DFT results

formula	system	functional	remark	result
rutile-structured TiO$_2$ with Ti-site Si substitution (1 in 8 f.u.)	(110) film clamped to the lattice of RuO2, space group P1, the ideal rutile cell's axes a ≤ b, single domain at 0 K and fixed strain	r2SCAN+rVV10 with PBEsol's Born charges and ε∞	this method missed its lab check; for one orientation of the dopants; seems to include a switch that may be irreversible; the cell is polar, so this may be a frozen ferroelectric's response; undoped rutile TiO2 comes out much too soft	out-of-plane differential permittivity averaged over fields from −1 to +1 MV/cm 124; electric-field-induced polarisation at 1 MV/cm along the stiffer of the two film-normal directions 7.52 μC/cm²; stored energy density U (E = 1 MV/cm, out of plane, stiffer polarity) 3.35 J/cm³
SrTiO$_3$–SrHfO$_3$ perovskite superlattice with (110) orientation	1 and 1 cation planes in turn, stress-free, space group P21, pseudocubic axes a ≤ b, single domain at 0 K and fixed strain	LDA	the same calculation in r2SCAN+rVV10 missed its lab check; the cell is polar, so this may be a frozen ferroelectric's response; omits the quantum motion that keeps real SrTiO3 non-polar	out-of-plane dielectric constant between fields of ±1 MV/cm 50.6; electric-field-induced polarisation along the stacking direction at 1 MV/cm 4.40 μC/cm²; volumetric energy density on charging to 1 MV cm⁻¹ perpendicular to the layer planes 2.19 J/cm³